Calculated properties

crystal  space group  case  functional  remark  effective mass of electrons [mₑ]  experimental value
AlBP2  P3m1  +1% biaxial strain in the (0001) plane  PBE  -  0.42  -
trigonal C2PtRb2  P-3m1  using the Cs2PtC2 cell parameters  PBEsol  -  0.28  -
cubic CdF3Rb  Pm-3m  (110) biaxial strain, ε = -2.25%  WC  -  0.42  -
Sc2O3  R-3c  -  RPBE  -  1.77  -
monoclinic MgO6Si2Zn  Cm  uniaxially strained by +2% along [010], zero transverse strain  PBEsol  -  0.38  -
orthorhombic BiI4Tl  Cmmm  -  PBE  -  0.30  -
α-GeS  -  under uniaxial strain of +2% in the [001] direction  LDA  -  0.19  -
Ca3HfTi2O9  P-3m1  on the lattice of Sr3HfTi2O9  PBEsol  -  0.66  -
monoclinic O5SnW  Cc  -  TPSS  doubtful  1.41  -
monoclinic F3Ga4N3  C2  -  LDA  -  0.21  -
trigonal Ge2MgO5Zr  P3m1  (0001) biaxial strain, ε = +0.75%  r2SCAN  doubtful  0.68  -
TaNbO5  Pm  +2% biaxial strain in the (010) plane, other dimensions held  LDA  doubtful  0.74  -
hexagonal OZn  P6_3mc  -  r2SCAN  -  0.18  OZn (wurtzite, P63mc): electron mass = 0.28 m_e (isotropic)
cubic Be4Se3Te  P-43m  -  GLLB-SC  -  0.33  -
rhombohedral Al2O6SbSc  R3  -  r2SCAN  -  0.80  -
trigonal CdMgSSe  P3m1  under uniaxial strain of +3.6% in the [11-20] direction  PBEsol+D3(BJ)  -  0.16  -
tetragonal I2Mg  P4_2/nmc  -  r²SCAN+D4  -  0.30  -
trigonal Al2LaLuO6  P-3m1  -  PBE  -  0.39  -
monoclinic Al3B5N8  Cm  under uniaxial strain of +2% in the [100] direction  PBEsol  doubtful  0.42  -
trigonal O2Ti  P3_121  under uniaxial strain of -0.5% in the [11-20] direction  r2SCAN  -  1.21  unstrained O2Ti (anatase, I41/amd): electron mass = 1 m_e (single crystal)
tetragonal SeTe2Zn3  I-4m2  uniaxially strained by +2.4% along [001], zero transverse strain  mBJ  -  0.18  -
Sr3PbTi2O9  P-3m1  -  PBE  doubtful  0.53  -
orthorhombic Sb2Se3  Pnma  uniaxially strained by -4.5% along [001], zero transverse strain  PBE+D3(BJ)  doubtful: the k-points may have missed a band edge, or a crossing of bands  0.14  unstrained Sb2Se3 (Pnma): electron mass = 2.2 m_e
Zn2SnGeO6  R3  -  LDA  -  0.22  -
orthorhombic Mo3S8W  Imm2  [100], [001] shear strain component = +3.6%  GFN1-xTB (tight binding)  doubtful: it relaxed to a cell whose proportions differ from the given one's by over 8%  0.83  -
orthorhombic Cd3Mg2O5  Imm2  using the Mg2Zn3O5 cell parameters  PBEsol  -  0.19  -
CsCl-type AuCs  Pm-3m  under uniaxial strain of -1.2% in the [001] direction  PBE  doubtful  0.27  -
HfGeO4  I41/a  at 10 GPa  LAK  -  0.81  -
TiSi3O8  P3m1  -  GLLB-SC  doubtful  5.94  -
InB7N8  Cmm2  at 8 GPa  GFN1-xTB (tight binding)  -  1.00  -
monoclinic Al2GaIn2Sb5  Cm  (001) biaxial strain, ε = -3%  PBEsol  -  0.14  -
SnGe2SiO8  C2/m  +3% biaxial strain in the (001) plane, other dimensions held  LDA  -  0.23  -